Computed values

magnesium osmium oxide (MgOsO₄) [Cmmm] by SevenNet-0+D3(BJ) (machine-learned potential) (remark: without LO-TO splitting) → ω_max(Γ) 792 cm^-1
TiNb2Ru3 [P4/mmm], (110) surface, 4.3 Å film by r2SCAN+SOC → average DOS within approximately ±0.2 eV of the Fermi level 0.801 states/eV per atom
Y8Si3Te4Se [R-3m], neutral C interstitial, 32-atom cell, from the pure elements by DFT-PBEsol → E_form 1.77 eV
cesium rubidium sodium arsenide (Cs₃RbNa₂As₂) [P3m1], (11-20) slab, 5.4 Å film by MS-B86bl (remark: doubtful: it includes the strain energy of another functional's geometry) → surface formation energy 0.11 J/m²
intermetallic UHg₂ [P6/mmm], (10-10) slab, 4.4 Å film by DFT-PBEsol → theoretical band gap 0.00 eV
MgCd₃Te₃Se [R3m] by DFT-HSE06 → theoretical density 5.157 g/cm^3, mean nearest-neighbor separation 2.711 angstrom, unit cell dimension a 9.081 angstrom, c 11.14 angstrom, average nearest-neighbor distance around Te (CN = 4) 2.818 angstrom, average nearest-neighbor distance around Se (CN = 4) 2.679 angstrom
Nb2SbO7F [Cmmm] by DFT-PBEsol → directionally averaged hole effective mass (harmonic mean) 2.193 m₀
vanadium niobium molybdenum sulfide (V₂NbMoS₈) [Imm2], hafnium atom occupying a vanadium lattice site, 1 in 4 by HSE06+D3(BJ) (remark: doubtful: the cells may be in different spin or electronic states, so their differences needn't come from the stated change) → average DOS within approximately ±0.4 eV of the Fermi level 0.174 states/eV per atom, spin polarisation in the vicinity of the Fermi level 27.51 %